DFT results

rev-vdW-DF2 predicts that the band of the wag of CH2 bonded to C and N (one mode per cell) at the reacting site before the step O-Hf(NEtMe)(OH)2* + H2O → O-Hf(OH)3* + HNEtMe (earlier: Hf(NEtMe)4 binds at O-H and loses NEtMe as HNEtMe, then H2O replaces the grafted group's NEtMe with OH, releasing HNEtMe (twice)) on Q³ α-cristobalite SiO₂(101) surface (4.9 SiOH nm⁻²) (1.6 nm² supercell) (remark: such values missed their lab check in r2SCAN+rVV10) has a harmonic wavenumber of 1332 cm-1.